[r2SCAN+rVV10 with HSE06 band edges] BAs(110) covered by Pd(110) (remark: this method failed a lab check: a barrier's change between two metals on one substrate): Schottky barrier Φ_n = 1.45 eV, Schottky barrier Φ_p = 0.306 eV
[r2SCAN+rVV10 with HSE06 band edges] cubic ZnS(110)/hexagonal GaN(10-10) junction, fit 2: valence band offset ΔE_v (positive if lower in GaN) = 0.0577 eV, conduction band offset ΔE_c (positive if lower in GaN) = 0.262 eV